Relaxed structures from a DFT study of GaSb (F-43m); in shear on (111) along [11-2]

They can include metastable forms, forms that only their symmetry keeps from distorting, and reference structures, such as a clean host or a free molecule. Many lattices were held, and may come from another functional.

The crystal (GaSb), relaxed in r2SCAN with its shear strain held at 1.4% and its other strains free:
{"group": "Cm", "cell": {"a": 7.48, "b": 4.345, "c": 4.365, "beta": 125.53}, "sites": [["Ga", "2a", 0.4997, 0.5, 0.9994], ["Sb", "2a", 0.2503, 0.5, 0.2506]]}

The crystal (GaSb), relaxed in r2SCAN with its shear strain held at 3.5% and its other strains free:
{"group": "Cm", "cell": {"a": 7.433, "b": 4.357, "c": 4.405, "beta": 125.97}, "sites": [["Ga", "2a", 0.4992, 0.5, 0.9986], ["Sb", "2a", 0.2508, 0.5, 0.2514]]}

The crystal (GaSb), relaxed in r2SCAN with its shear strain held at 7% and its other strains free:
{"group": "Cm", "cell": {"a": 7.363, "b": 4.377, "c": 4.473, "beta": 126.8}, "sites": [["Ga", "2a", 0.4984, 0.5, 0.9974], ["Sb", "2a", 0.2516, 0.5, 0.2526]]}

The crystal (GaSb), relaxed in r2SCAN with its shear strain held at 10.5% and its other strains free:
{"group": "Cm", "cell": {"a": 7.301, "b": 4.397, "c": 4.542, "beta": 127.74}, "sites": [["Ga", "2a", 0.4975, 0.5, 0.9965], ["Sb", "2a", 0.2525, 0.5, 0.2535]]}

The crystal (GaSb), relaxed in r2SCAN with its shear strain held at 14% and its other strains free:
{"group": "Cm", "cell": {"a": 7.248, "b": 4.418, "c": 4.612, "beta": 128.75}, "sites": [["Ga", "2a", 0.4965, 0.5, 0.9955], ["Sb", "2a", 0.2535, 0.5, 0.2545]]}

The crystal (GaSb), relaxed in r2SCAN with its shear strain held at 17.5% and its other strains free:
{"group": "Cm", "cell": {"a": 7.202, "b": 4.439, "c": 4.682, "beta": 129.82}, "sites": [["Ga", "2a", 0.4953, 0.5, 0.9944], ["Sb", "2a", 0.2547, 0.5, 0.2556]]}

The crystal (GaSb), relaxed in r2SCAN with its shear strain held at 21% and its other strains free:
{"group": "Cm", "cell": {"a": 7.159, "b": 4.46, "c": 4.75, "beta": 130.94}, "sites": [["Ga", "2a", 0.494, 0.5, 0.9932], ["Sb", "2a", 0.256, 0.5, 0.2568]]}

The crystal (GaSb), relaxed in r2SCAN with its shear strain held at 24.5% and its other strains free:
{"group": "Cm", "cell": {"a": 7.117, "b": 4.484, "c": 4.815, "beta": 132.09}, "sites": [["Ga", "2a", 0.4925, 0.5, 0.9919], ["Sb", "2a", 0.2575, 0.5, 0.2581]]}

The crystal (GaSb), relaxed in r2SCAN with its shear strain held at 31.5% and its other strains free:
{"group": "Cm", "cell": {"a": 7.048, "b": 4.527, "c": 4.944, "beta": 134.47}, "sites": [["Ga", "2a", 0.4887, 0.5, 0.9887], ["Sb", "2a", 0.2613, 0.5, 0.2613]]}

The crystal (GaSb), relaxed in r2SCAN with its shear strain held at 35% and its other strains free:
{"group": "Cm", "cell": {"a": 7.004, "b": 4.542, "c": 4.907, "beta": 134.34}, "sites": [["Ga", "2a", 0.0002, 0, 0.014], ["Sb", "2a", 0.4998, 0, 0.736]]}

The crystal (GaSb), relaxed in r2SCAN with its shear strain held at 28% and its other strains free:
{"group": "Cm", "cell": {"a": 7.08, "b": 4.505, "c": 4.88, "beta": 133.26}, "sites": [["Ga", "2a", 0.4907, 0.5, 0.9903], ["Sb", "2a", 0.2593, 0.5, 0.2597]]}

The crystal (GaSb), relaxed in PBEsol with its shear strain held at 1.4% and its other strains free:
{"group": "Cm", "cell": {"a": 7.453, "b": 4.33, "c": 4.348, "beta": 125.53}, "sites": [["Ga", "2a", 0.4997, 0.5, 0.9994], ["Sb", "2a", 0.2503, 0.5, 0.2506]]}

The crystal (GaSb), relaxed in PBEsol with its shear strain held at 3.5% and its other strains free:
{"group": "Cm", "cell": {"a": 7.408, "b": 4.34, "c": 4.389, "beta": 126.0}, "sites": [["Ga", "2a", 0.4991, 0.5, 0.9986], ["Sb", "2a", 0.2509, 0.5, 0.2514]]}

The crystal (GaSb), relaxed in PBEsol with its shear strain held at 7% and its other strains free:
{"group": "Cm", "cell": {"a": 7.335, "b": 4.362, "c": 4.456, "beta": 126.82}, "sites": [["Ga", "2a", 0.4983, 0.5, 0.9973], ["Sb", "2a", 0.2517, 0.5, 0.2527]]}

The crystal (GaSb), relaxed in PBEsol with its shear strain held at 10.5% and its other strains free:
{"group": "Cm", "cell": {"a": 7.273, "b": 4.383, "c": 4.524, "beta": 127.75}, "sites": [["Ga", "2a", 0.4973, 0.5, 0.9962], ["Sb", "2a", 0.2527, 0.5, 0.2538]]}

The crystal (GaSb), relaxed in PBEsol with its shear strain held at 14% and its other strains free:
{"group": "Cm", "cell": {"a": 7.219, "b": 4.405, "c": 4.593, "beta": 128.78}, "sites": [["Ga", "2a", 0.4963, 0.5, 0.9952], ["Sb", "2a", 0.2537, 0.5, 0.2548]]}

The crystal (GaSb), relaxed in PBEsol with its shear strain held at 17.5% and its other strains free:
{"group": "Cm", "cell": {"a": 7.165, "b": 4.427, "c": 4.658, "beta": 129.84}, "sites": [["Ga", "2a", 0.495, 0.5, 0.9939], ["Sb", "2a", 0.255, 0.5, 0.2561]]}

The crystal (GaSb), relaxed in PBEsol with its shear strain held at 21% and its other strains free:
{"group": "Cm", "cell": {"a": 7.117, "b": 4.45, "c": 4.722, "beta": 130.97}, "sites": [["Ga", "2a", 0.4935, 0.5, 0.9926], ["Sb", "2a", 0.2565, 0.5, 0.2574]]}

The crystal (GaSb), relaxed in PBEsol with its shear strain held at 28% and its other strains free:
{"group": "Cm", "cell": {"a": 7.033, "b": 4.492, "c": 4.849, "beta": 133.32}, "sites": [["Ga", "2a", 0.4897, 0.5, 0.9893], ["Sb", "2a", 0.2603, 0.5, 0.2607]]}

The crystal (GaSb), relaxed in PBEsol with its shear strain held at 31.5% and its other strains free:
{"group": "Cm", "cell": {"a": 6.995, "b": 4.511, "c": 4.91, "beta": 134.51}, "sites": [["Ga", "2a", 0.4873, 0.5, 0.9872], ["Sb", "2a", 0.2627, 0.5, 0.2628]]}

The crystal (GaSb), relaxed in PBEsol with its shear strain held at 24.5% and its other strains free:
{"group": "Cm", "cell": {"a": 7.074, "b": 4.47, "c": 4.786, "beta": 132.13}, "sites": [["Ga", "2a", 0.4916, 0.5, 0.9909], ["Sb", "2a", 0.2584, 0.5, 0.2591]]}

The crystal (GaSb), relaxed in RPBE with its shear strain held at 1.4% and its other strains free:
{"group": "Cm", "cell": {"a": 7.662, "b": 4.45, "c": 4.471, "beta": 125.5}, "sites": [["Ga", "2a", 0.4996, 0.5, 0.9993], ["Sb", "2a", 0.2504, 0.5, 0.2507]]}

The crystal (GaSb), relaxed in RPBE with its shear strain held at 3.5% and its other strains free:
{"group": "Cm", "cell": {"a": 7.614, "b": 4.462, "c": 4.512, "beta": 125.95}, "sites": [["Ga", "2a", 0.4993, 0.5, 0.9986], ["Sb", "2a", 0.2507, 0.5, 0.2514]]}

The crystal (GaSb), relaxed in RPBE with its shear strain held at 7% and its other strains free:
{"group": "Cm", "cell": {"a": 7.542, "b": 4.482, "c": 4.582, "beta": 126.79}, "sites": [["Ga", "2a", 0.4985, 0.5, 0.9976], ["Sb", "2a", 0.2515, 0.5, 0.2524]]}

The crystal (GaSb), relaxed in RPBE with its shear strain held at 10.5% and its other strains free:
{"group": "Cm", "cell": {"a": 7.48, "b": 4.503, "c": 4.654, "beta": 127.71}, "sites": [["Ga", "2a", 0.4976, 0.5, 0.9966], ["Sb", "2a", 0.2524, 0.5, 0.2534]]}

The crystal (GaSb), relaxed in RPBE with its shear strain held at 14% and its other strains free:
{"group": "Cm", "cell": {"a": 7.428, "b": 4.523, "c": 4.726, "beta": 128.72}, "sites": [["Ga", "2a", 0.4966, 0.5, 0.9956], ["Sb", "2a", 0.2534, 0.5, 0.2544]]}

The crystal (GaSb), relaxed in RPBE with its shear strain held at 17.5% and its other strains free:
{"group": "Cm", "cell": {"a": 7.38, "b": 4.544, "c": 4.798, "beta": 129.79}, "sites": [["Ga", "2a", 0.4955, 0.5, 0.9946], ["Sb", "2a", 0.2545, 0.5, 0.2554]]}

The crystal (GaSb), relaxed in RPBE with its shear strain held at 21% and its other strains free:
{"group": "Cm", "cell": {"a": 7.339, "b": 4.566, "c": 4.87, "beta": 130.9}, "sites": [["Ga", "2a", 0.4943, 0.5, 0.9935], ["Sb", "2a", 0.2557, 0.5, 0.2565]]}

The crystal (GaSb), relaxed in RPBE with its shear strain held at 24.5% and its other strains free:
{"group": "Cm", "cell": {"a": 7.301, "b": 4.587, "c": 4.94, "beta": 132.05}, "sites": [["Ga", "2a", 0.4927, 0.5, 0.992], ["Sb", "2a", 0.2573, 0.5, 0.258]]}

The crystal (GaSb), relaxed in RPBE with its shear strain held at 31.5% and its other strains free:
{"group": "Cm", "cell": {"a": 7.231, "b": 4.627, "c": 5.072, "beta": 134.42}, "sites": [["Ga", "2a", 0.4888, 0.5, 0.9885], ["Sb", "2a", 0.2612, 0.5, 0.2615]]}

The crystal (GaSb), relaxed in RPBE with its shear strain held at 35% and its other strains free:
{"group": "Cm", "cell": {"a": 7.182, "b": 4.646, "c": 5.033, "beta": 134.35}, "sites": [["Ga", "2a", 0.0002, 0, 0.0138], ["Sb", "2a", 0.4998, 0, 0.7362]]}

The crystal (GaSb), relaxed in RPBE with its shear strain held at 28% and its other strains free:
{"group": "Cm", "cell": {"a": 7.265, "b": 4.606, "c": 5.007, "beta": 133.22}, "sites": [["Ga", "2a", 0.4908, 0.5, 0.9903], ["Sb", "2a", 0.2592, 0.5, 0.2597]]}
